Calculated properties

the surface reaction CHCHCHCHCCHC* + O* ⟶ CCHCHCHCCHC* + OH* on the Ni(111) slab was studied in optB88-vdW//rev-vdW-DF2 (remark: the same calculation in rev-vdW-DF2 missed its lab check), where its barrier height from the separately adsorbed reactants equals 1.23 eV.

The reaction Si-O + NH3 → Si-NH2 + H-O of one molecule with one Si-O bond in vitreous Al₂SiO₅ (single typical bond, r = 1.57 Å, nearest neighbors 4 O for the attacked Si and 1 Si + 1 Al for the leaving O, θ = 162° at that O, molecule alongside but not yet reacted) was studied in r2SCAN+rVV10 (remark: a learned potential made the glass; other bonds change too), where its net charge on the attacked Si by Bader partitioning equals 3.22 e, its net Bader charge on the departing O equals -1.64 e, its net Bader charge on the reacting molecule's N equals -1.39 e and its QTAIM charge of the transferred H atom equals 0.51 e.

the aqueous cleavage of the B-O bond of [B(OH)3-OH]⁻ by H2O2 (keeping its O-O bond) (reactants plus 3 explicit H2O, etchant conc. 1 M, dissociative mechanism) was studied in ωB97M-V/SMD//B3LYP-D4 (remark: this method missed its lab check), where its electronic energy of the pre-reaction complex with respect to the separated reactants equals -57.9 kJ/mol, its electronic energy of the first transition state relative to the separated reactants (B-O breaks and H transfer) equals -7.8 kJ/mol, its electronic energy of the intermediate relative to the separated reactants (with the bond broken and nothing in its place) equals -38.5 kJ/mol, its relative electronic energy of TS2 (B–O bond forming, separated reactants = 0) equals -17.4 kJ/mol and its electronic energy change from the isolated reactants to the product complex equals -62.2 kJ/mol.

Within DD-PBE0 on HSE06 geometries, antimony substituting for nitrogen in β-Si₃N₄ (S = 1/2 center of charge +1 and roughly Cs symmetry, on the N site coordinated by 3 Si at 1.74 Å on average) (remark: this charge is never the stable one) is found to have a total spin population on the N atoms of 0.42 electrons, a total spin population on the Sb atoms of 0.36 electrons and a total spin population on the Si atoms of 0.21 electrons.

rocksalt YAs (Fm3̄m) (r2SCAN lattice parameters and atomic positions) was studied in r2SCAN + SOC, where its mean Fermi velocity v_F equals 6.20 ×10⁵ m/s.

the gas-phase reaction As(NEt2)3 + NH3 → As(NH2)(NEt2)2 + HNEt2 was studied in ωB97M(2)//PBE0-D3(BJ) (remark: not checked against measurements), where its 298 K reaction enthalpy equals 6.2 kJ/mol.

A Sn atom (bonded to 4 N) of gaseous tetrakis(ethylmethylamido)tin (Sn(NEtMe)4) (isolated gas-phase molecule) was studied in r2SCAN ΔSCF on r2SCAN+rVV10 geometries (remark: its calibration, in a metal, may not carry over), where its Sn 3d5/2 ionization potential (IP, relative to vacuum, aligned to one experimental line) equals 491.40 eV.

Within r2SCAN, Al-terminated θ-CuAl2(110) under a thin melt-quenched SiO2 layer deposited with about 4 extra O atoms per nm² (layer of 43 atoms per nm², mean of 2 samples, cut with its top layer 1.35 Å above the next (Al) layer, termination variant 1, 163 Å² surface cell) (remark: not checked against measurements; a learned potential made the layer) is found to have a k∥-conserving fraction of electron reflection of 0.43 and an interband reflection fraction for electrons of 0.43.

Within ωB97M-V//ωB97X-D3(BJ), gaseous MoH(CO)2⁻ (triplet, anion of: dicarbonylhydridomolybdenum) (remark: a ground state's spin is unsure) is found to have an electronic energy difference (singlet minus triplet) of 0.09 eV.

interstitial O near the interface of amorphous Al2O3 on amorphous InGaZn4O7 (1.4 Å into the amorphous Al2O3 from interface 2, bonded to 2 Al + 1 In at charge +1, bonded to 2 Al + 1 In at charge -2) was studied in HSE06 (remark: one site in one model; the defect moves or rebonds away from this site; its depth differs with its charge; this method missed its lab check), where its one third of the trace of the 17O hyperfine tensor A, atom with the most spin, charge state -1 equals -46.2 MHz.

An interstitial osmium atom in diamond cubic Si (Fd3̄m) (charge 0, spin 1, about Td symmetry, nucleus: Si with 4 Si at 2.35 to 2.36 Å, 8.17 Å from the atom with the most spin, mean of 12 alike) was studied in PBEsol on HSE06 geometries, where its net spin within the atom's Voronoi cell equals 0.005 electrons.

anatase TiO₂ co-doped with 1 Gd on Ti and 1 F on O sites per 8 formula units (lowest-energy configuration found, relaxed at zero stress, space group Cm, ideal anatase axes a ≤ b, single domain, clamped, 0 K) was studied in r2SCAN+rVV10 with PBEsol's Born charges and ε∞ (remark: this method missed its lab check; the cell is polar, so this may be a frozen ferroelectric's response), where its relative permittivity ε_r in the b direction from the D–E chord between ±1 MV/cm equals 107, its P(1 MV/cm) − P(0) along b equals 9.42 μC/cm² and its energy storage density at 1 MV/cm along b equals 3.92 J/cm³.